Simulation summary

* As2 Na5 Rb1 (Immm): HSE06 theoretical smallest direct gap 0.353 eV
* Mg4 Sr1 Zn1 (Pmma), substitutional Cd on the Mg site (Cd_Mg) (next to 6 Mg, 4 Sr and 2 Zn), 1 out of 16: r2SCAN density of states within about 0.4 eV of the Fermi level 0.447 states/eV per atom
* Ga2 Ge2 Y3 (C2/m): HSEsol volume 21.5 Å³ per atom
* Hg3 S5 Se3 Zn5 (P3m1), substitutional Br on the Se site (Br_Se) (next to 4 Hg), 1 out of 9: HSE06 (remark: doubtful) net spin moment of the cell 0.500 μB, largest spin moment on one atom 0.033 μB
* 1T-ZrTe2: r2SCAN+D3(BJ) density of states within about 0.4 eV of the Fermi level 0.259 states/eV per atom
* B1 Bi1 S4 Sr1 (C2/m): PBEsol+D3(BJ) hole mass (harmonic mean over directions) 0.621 m_e
* (100)-oriented K2 Na1 Nb1 Se4 surface (I-42m), 4.0 Å thick film: HSE06 ionization potential 6.14 eV
* Cl1 Sb1 Se1, two-dimensional crystal: PBEsol electron affinity 4.81 eV
* B1 Ru1 Ta1 (Pmma), substitutional Nb on the Ta site (Nb_Ta) (11-fold site), 1 out of 12: r2SCAN (remark: doubtful: the cells may differ in a second way, such as a distortion that only some of them made, so their differences needn't come from the stated change) density of states within about 0.4 eV of the Fermi level 0.459 states/eV per atom
* Ga6 Mg1 Zn1 (P4/mmm), neutral Ga vacancy (V_Ga) (next to 8 Ga and 4 Mg), 32-atom simulation cell: LDA+SOC density of states within about 0.4 eV of the Fermi level 0.380 states/eV per atom
* C6 Hf7 N2 Ta1 (Cm): PBEsol density of states within about 0.4 eV of the Fermi level 0.216 states/eV per atom
* As1 Fr1 Se3 (P21), neutral Se-on-As antisite defect (Se_As), 30-atom simulation cell: PBEsol net spin moment of the cell 0.999 μB, largest spin moment on one atom 0.203 μB